According to RPBE, Sn grain-boundary diffusion in the Σ = 11 (113)[1-10] symmetric tilt GB of FCC Rh (remark: the same calculation in r2SCAN missed its lab check) has an activation energy Q for diffusion parallel to [1-10], incl. any defect formation of 2.14 eV, an activation energy Q for diffusion parallel to [33-2], incl. any defect formation of 2.84 eV, a minimum activation energy over directions, referenced to bulk diffusion of -1.03 eV and an activation energy of the triple product sδD_gb minus that of bulk diffusion (easiest direction) of -1.30 eV.
According to r²SCAN+rVV10, β-Si3N4(10-10) with 3.0 HBr/nm² adsorbed on the bare surface (lateral cell area of 1.32 nm²) (remark: a rebuilt layer, which a real surface needn't reach) has an E_VBM − E_vac for the upper half of the slab of -5.80 eV and an E_CBM − E_vac for the slab's top half of -2.36 eV.
At the r²SCAN+rVV10 level, 2H-MoS2 (P63/mmc) with Cl on 1% of the S sites (3.7×10²⁰ cm⁻³) (bulk layered crystal, periodic array of neutral dopants, at the undoped r2SCAN+rVV10 lattice, a competing form, site symmetry 3m) (remark: not checked against measurements) shows an energy relative to the preferred form with site symmetry m of 0.06 eV, a mean nearest-neighbour distance of chlorine of 2.521 Å, an off-centre displacement of chlorine of 0.13 Å and a magnetic moment per impurity atom of 0.94 Bohr magnetons.
According to r²SCAN+rVV10, rock salt ZnO with S on 2.08% of the anion sites (stress-free, Zn48O47S cell) (remark: this method missed its lab check) has an energy relative to the wurtzite phase of 173.3 meV per formula unit.
At the r²SCAN+rVV10 level, the etch step *RuF + *F → RuF2(g) (the Ru is an adatom, and takes F from the terrace) on F-covered RuAl(110) (4.0 F/nm² on the terrace) (lateral cell area of 1.00 nm²) (remark: not checked against measurements; its electronic state is in doubt; r2SCAN+rVV10's magnetism here may be an artefact) shows an E_a,rev (from the adsorbed products) of 0.09 eV.
At the HSE06 level, Re on Zn's site in ZnInGaO4 (R3m) (remark: spin-orbit coupling matters here, and is left out; less sure for a partly filled d or f shell; a charge may not be stable; an unsure finite-size correction; the carriers may be the host's own; the host's gap may be too narrow) shows an ε(+5/+4) − E_v of 0.14 eV.
At the RPBE//r²SCAN+rVV10 level, the reaction OH(surface) + HCl(g) → Cl(surface) + H2O(g) on α-quartz SiO2(10-10) with 7.6 vicinal silanols per nm², after replacing 7.6 OH per nm² by Cl (lateral cell area of 1.31 nm²) (remark: not checked against measurements) shows a ΔE_r averaged over coverage from 0 to this value of 0.48 eV and a mean reaction energy between 5.4 nm⁻² and this coverage of 0.48 eV.
At the PBEsol level, non-crystalline Ru48Ta12C40 (prepared by the melt-quenching technique) (remark: some light atoms bonded to each other; a learned potential made the glass) shows a mass density (ρ_m) of 10.9 g cm⁻³.
According to r²SCAN ΔSCF on r²SCAN+rVV10 geometries, a C atom (bonded to 2 H and 2 C; one of 2 alike) of intact adsorbed BuNH2 on bare Cu(111) (coverage 1.14 per nm²) (remark: not checked against measurements) has an initial-state part of the C 1s shift (relative to C bonded to 2 H and 2 C in gaseous BuNH2, a mean over 2 such atoms, after adding the adsorbate-free surface's work function) of 1.20 eV.
At the transition-state theory on rev-vdW-DF2 with r²SCAN+rVV10's prefactor level, Au single adatom on wurtzite-structure ZnO (10-10), no adsorbates (remark: the same calculation in r2SCAN+rVV10 missed its lab check on barriers) shows a single-path hopping rate in the second most favorable direction at 25 °C of 8700 s⁻¹, a single-path hopping rate in the second most favorable direction at 100 °C of 480000 s⁻¹, a single-path hopping rate in the second most favorable direction at 250 °C of 4.6e+07 s⁻¹ and a single-path hopping rate in the second most favorable direction at 400 °C of 5.8e+08 s⁻¹.
According to TASK on r²SCAN geometries, AlAs:Be (F-43m, N_Be = 6.8×10²⁰ cm⁻³, 3.12% of Al sites) (periodically repeated neutral dopants, lattice constants fixed at the undoped r2SCAN values, no SOC) (remark: not checked against measurements) has a distance of E_F below the VB edge of 0.142 eV and an ε_c − ε_F of 2.571 eV.
According to optB88-vdW//rev-vdW-DF2, the reaction HCOOH* → HCO* + OH* on Mo(321) precovered with 1.2 C6H6 per nm² (1.67 nm² cell) (remark: not checked against measurements) has a ΔE of reaction with adsorbates at infinite separation of -1.72 eV.
At the LC-ωPBE-D3(BJ)/SMD//B3LYP-D4 with no outer waters level, the aqueous conversion of [Zn(C3H4N2)2(OH)(H2O)2]⁺ (trigonal bipyramidal, singlet, ligand bound by 2 ring N, protonated at ring N ×2) to [Zn(C3H4N2)2(OH)(H2O)]⁺ (tetrahedral, singlet, ligand bound by 2 ring N, protonated at ring N ×2) (balanced by liquid water; ligand, in any protonation state: pyrazole) (remark: not checked against measurements) shows a ΔG⦵ at 25 °C of -12.4 kJ/mol.
At the HSE06 on r²SCAN geometries level, a Zn atom (bonded to 4 O; 3.16 Å from the defect) at interstitial H (charge -1; as a hydroxyl; nearest metals Ga at 2.3 Å, Zn at 2.4 Å, Ga at 2.6 Å, Ga at 3.1 Å and Zn at 3.2 Å) in amorphous Ga-Zn-O with Ga:Zn = 5:1 (remark: such values missed their lab check; a learned potential made the glass; metals trap two of the electrons) shows a ⁶⁷Zn C_Q of 21.4 MHz.
According to HSE06, interstitial Ta in Bi3SbTe6 (R-3m) (an ordered alloy) has a shortest Ta–Te bond length, q = +5 of 2.66 Å, a shortest Ta–Te bond length, q = +3 of 2.68 Å, a shortest Ta–Te bond length, q = +2 of 2.76 Å and a shortest Ta–Sb bond length, q = +1 of 2.71 Å.
At the optB88-vdW//rev-vdW-DF2 level, atomic I adsorbed on Si-terminated CoSi2(111) precovered with 0.7 iPr-dad per nm² (1.49 nm² cell, iPr-dad: 1,4-diisopropyl-1,4-diazabutadiene) (remark: the same calculation in rev-vdW-DF2 missed its lab check on clean surfaces; the clean surface's cell may differ in width) shows a change in adsorption energy relative to the clean surface (positive = weaker binding) of -0.09 eV.